At the r²SCAN level, NaBiTi2O6 (R3) (+1.6% uniaxial strain along [0001]) shows a static εr of 72.8. Measurements on unstrained Bi0.5Na0.5TiO3 (alloy, rhombohedral perovskite, R3c) find a static permittivity of 525 (ceramic, at 1 MHz).
At the GGA-PBE level, Ag2O3 (Fdd2) (+2.4% uniaxial strain along [001], other dimensions held) shows an electron effective mass m* of 1.05 m_0.